Calculated properties

Task: estimate the r²SCAN+SOC result for Ti2GaGe3 (Amm2) (+2.4% biaxial strain in the (001) plane).
Answer: average volume per atom 16.4 Å3/atom